Simulation summary

formula; symmetry; theory; shear elastic modulus [GPa]; E [GPa]; lateral contraction ratio ν; ρ_calc [g/cm3]; incompressibility K [GPa]; universal elastic anisotropy index
Y4Ni3Pt; Pmm2; DFT-r2SCAN; 22.2; 61.4; 0.38; 7.30; 82.7; 2.5
tetragonal ScNi2Ge2Si; I4/mmm, #139; DFT-r2SCAN; 61.6; 160; 0.30; 6.19; 131; 0.41